Calculated properties

CePtSb (space group F-43m)
functional: r²SCAN+rVV10
electron DOS mass mde: 0.10 mₑ
effective density of states in the conduction band at room temperature: 8.5e+17 per cm³
separation between the lowest conduction band and the next one of the same spin: 0.54 eV
energy of the opposite-spin conduction band minimum above the CBM: 0.12 eV
hole mass: 2.7 mₑ
hole density-of-states effective mass: 9.2 mₑ

tetragonal La2 Mg1 O2 Se2 (space group P-4m2, no. 115)
functional: DFT-r2SCAN
electron DOS mass mde: 1.5 mₑ
effective density of states in the conduction band at room temperature: 4.6e+19 per cm³
CB1–CB2 separation: 0.03 eV
hole mass: 1.2 mₑ
hole density-of-states effective mass: 6.0 mₑ
effective density of states at the valence band edge at room temperature: 3.7e+20 per cm³

HfGeTe3 (space group Pnma)
functional: r²SCAN+rVV10
electron DOS mass mde: 1.0 mₑ
effective density of states in the conduction band at room temperature: 2.6e+19 per cm³
CB1–CB2 separation: 0.00 eV
hole mass: 0.98 mₑ
hole density-of-states effective mass: 1.1 mₑ
effective density of states at the valence band edge at room temperature: 2.9e+19 per cm³

rhombohedral Cs4 F8 K3 Na1 (space group R-3m, no. 166)
functional: DFT-r2SCAN
electron DOS mass mde: 0.60 mₑ
effective density of states in the conduction band at room temperature: 1.2e+19 per cm³
CB1–CB2 separation: 0.01 eV
hole mass: 11 mₑ
hole density-of-states effective mass: 13 mₑ
effective density of states at the valence band edge at room temperature: 1.2e+21 per cm³